DFT results

compound & space group & system & functional & remark & result \\
\hline
monoclinic HfO2 & P21/c & vacancy of Hf, charge -3, spin 1/2, about C1 symmetry, nucleus: Hf with 7 O at 1.91 to 2.30 Å, 2.09 Å from the atom with the most spin & hybrid DFT (HSE06) & this charge is never the stable one; the isotropic part lacks core polarization & principal ¹⁷⁷Hf hyperfine value (smallest in size) -17.0 MHz; principal ¹⁷⁷Hf hyperfine value (middle in size) -19.6 MHz; principal ¹⁷⁷Hf hyperfine value (largest in size) -21.2 MHz \\
Ge(100)-(2×1), with one OH and one H on each dimer, and every OH on the same side of the row & - & band of the O-H stretch of OH bonded to Ge (3 modes per cell) at the reacting site before the step O-H* + Hf(NEtMe)4 → O-Hf(NEtMe)3* + HNEtMe, 1.3 nm² cell & r2SCAN+rVV10 & not checked against measurements; this method's intensities are noisy on Si and Ge, and weak ones by twofold or more & infrared intensity (per cell, field normal to the surface) 37 km/mol \\
aqueous SiH(GeH₃)(SiH₃)-GeH₃ + HF₂⁻ reaction (Si–Ge cleavage, SiGe cluster model) & - & associative pathway, 3 additional explicit waters, etchant concentration 1 mol/L & r2SCAN-D4/SMD//B3LYP-D4 & this method missed its lab check; the change with temperature is unreliable; ωB97M-V's barriers for Ge and SiGe are far above those from measured etch rates & log10 of the Eyring rate per bond in s⁻¹ (80 °C, 1 mol/L of etchant) -2.3 \\
one Zn atom on a free-standing pristine WS₂ monolayer with the trigonal prismatic 1H structure & - & - & rev-vdW-DF2 on r2SCAN+rVV10 geometries & not checked against measurements & barrier to pass through the sheet from where it lands 6.76 eV \\
H₂ adsorption on the bare alpha-quartz SiO₂(0001) slab capped by siloxane bridges & - & associative (non-dissociative) adsorption at 0.70 nm⁻² & r2SCAN+rVV10 & - & shortest nonbonded distance from adsorbate H to surface O 2.92 Å; largest change in H-H bond length on adsorption 0.002 Å \\
Si–O bond scission by HF(aq) in the SiF₃-OB(OH)₂ cluster model of borosilicate glass & - & associative pathway, 3 additional explicit waters, etchant concentration 1 mol/L & DLPNO-CCSD(T)/CBS//B3LYP-D4 plus ωB97M-V/SMD solvation & this method missed its lab check & Gibbs energy barrier at 25 °C (largest rise from the reactants or any minimum reached first) 38.8 kJ/mol; log10 of the Eyring rate per bond in s⁻¹ (25 °C, 1 mol/L of etchant) 6.0 \\
initially clean α-Al₂O₃(0001) surface with 5.1 O atoms per nm² each replaced by 2 Cl & - & 1.37 nm² surface cell & r2SCAN+rVV10 & a rebuilt layer, which a real surface needn't reach & highest occupied level of the slab (relative to vacuum) -8.11 eV; lowest unoccupied level of the slab (relative to vacuum) -4.46 eV \\
overall reaction Ti(C₆H₆)₂(g) + (2/3) Si₃H₈(g) = TiSi₂(s) + 2 C₆H₆(g) + (8/3) H₂(g) & - & - & ωB97M(2) with measured sublimation enthalpies and rev-vdW-DF2's formation energy of the solid & the same calculation in ωB97M-V missed its lab check & reaction enthalpy at 298 K -2.31 eV \\
diamond cubic Si & Fd-3m & interstitial F next to interstitial O, in its lowest form at each charge & hybrid DFT (HSE06) & - & transition level above valence band (+1/-1) 0.74 eV; pressure coefficient of the transition level's height above the valence band (+1/-1) -23 meV/GPa; pressure coefficient of the transition level's depth below the conduction band (+1/-1) 5 meV/GPa \\
the reaction Ru(dmbd)(CO)3(g) + 17 O3(g) → Ru(s) + 6 CO2(g) + 3 CO(g) + 17 O2(g) + 5 H2O(g) & - & dmbd: 2,3-dimethylbutadiene & RPBE//rev-vdW-DF2 & this method missed its lab check, putting depositions too far uphill & electronic reaction energy -57.22 eV; reaction free energy with each gas at 1 bar (200 °C) -66.05 eV; reaction free energy with each gas at 1 bar (300 °C) -67.91 eV; reaction free energy with each gas at 1 bar (400 °C) -69.73 eV \\
gaseous cyclo[CH(SiH3)CHCHCHCH] & - & 10 Pa in 100 Pa N₂ & unimolecular rate theory on ωB97M(2)//PBE0-D3(BJ) & the same calculation in ωB97M-V missed its lab check on main-group rates; faster routes may be missing & log10 of an upper bound on the total one-step unimolecular decomposition rate in s⁻¹ (100 °C) -23.5; log10 of an upper bound on the total one-step unimolecular decomposition rate in s⁻¹ (200 °C) -14.6; log10 of an upper bound on the total one-step unimolecular decomposition rate in s⁻¹ (300 °C) -8.8; log10 of an upper bound on the total one-step unimolecular decomposition rate in s⁻¹ (400 °C) -4.7; temperature at which an upper bound on the total one-step unimolecular decomposition rate reaches 0.01 s⁻¹ 490 °C \\
isolated neutral Rb–Hf diatomic system & - & unrestricted formalism, lowest electronic state obtained & scalar-relativistic r2SCAN & - & expectation value of S² (1.4 Å apart) 3.76; expectation value of S² (1.5 Å apart) 3.76; expectation value of S² (1.6 Å apart) 3.77; expectation value of S² (1.8 Å apart) 3.78; expectation value of S² (2 Å apart) 3.78; expectation value of S² (2.2 Å apart) 3.79 \\